Computed values

Compound; Space group; System; Functional; Remark; Result
tetragonal Pd9ZrHf2; P4/mmm; neutral H in an interstitial position (H_i), 24-atom supercell, referenced to the pure elements; optB88-vdW; doubtful: it includes the strain energy of another functional's geometry; defect formation energy 0.83 eV
orthorhombic AlCuSTe; I2_12_12_1; Sn replacing Al (Sn_Al), substituted fraction x = 1/8; DFT-PBEsol; -; substitution energy 1.73 eV
tetragonal Mo2CeCSi2; P4/mmm; Ga replacing Si (Ga_Si), substituted fraction x = 1/8; optB86b-vdW; -; density of states within about 0.4 eV of the Fermi level 1.447 states/eV per atom
trigonal W2S2SeTe; P3m1; neutral vacancy on the S sublattice (V_S) (site 2 of 4), supercell of 36 atoms; r2SCAN+rVV10; -; computed gap between filled and empty levels 0.021 eV
monoclinic ZnMg3O4; Cm; Au replacing Mg (Au_Mg) (site 1 of 3), substituted fraction x = 1/12; r2SCAN+D3(BJ); -; "computed widest gap near the Fermi level 1.339 eV; computed gap between filled and empty levels 0.172 eV"
tetragonal VY2AsO8; I-4m2; -; DFT-HSE06; -; computed band gap 5.16 eV
monoclinic GaCd2LiSe3S; Cm; -; DFT-HSE06; doubtful: it includes the strain energy of another functional's geometry; energy of mixing from LiCd2GaS4 and LiCd2GaSe4 in the I-42m structure 3.091 meV/atom
rhombohedral ZnAu4(10-11); R-3m; thickness t = 10.0 Å; DFT-HSE06; doubtful: it includes the strain energy of another functional's geometry; surface energy 0.92 J/m²
orthorhombic Ag5Ni3; Cmmm; -; DFT (LDA); doubtful: it includes the strain energy of another functional's geometry; energy of formation 0.26 eV per atom
orthorhombic NiYGe2(001); Cmcm; thickness t = 4.1 Å; MACE-MPA-0 (machine-learned potential); -; surface energy 1.01 J/m²
4H-Ge; -; Mo on a lattice site (Mo_Ge) (site 2 of 2), substituted fraction x = 1/32; optB88-vdW; -; computed gap between filled and empty levels 0.000 eV
triclinic CuSiF6; P-1; -; DFT-r2SCAN; -; energy of formation -2.80 eV per atom
monoclinic AlSc2Ag3O6; C2/m; -; DFT-r2SCAN; -; mean electron mass 0.56 electron masses
Cu4Pt; -; slab cut parallel to the (001) plane, ca. 7 Å thick, outermost copper exchanged for cobalt; DFT-HSE06; -; net moment 0.92 μB per atom
trigonal CoRaO6At; P312; -; DFT-PBEsol; -; volume 15.5 Å³ per atom
cubic AgAuMg2; Fm-3m; Cd replacing Au (Cd_Au), substituted fraction x = 1/16; vdW-DF-cx; -; density of states within about 0.4 eV of the Fermi level 0.278 states/eV per atom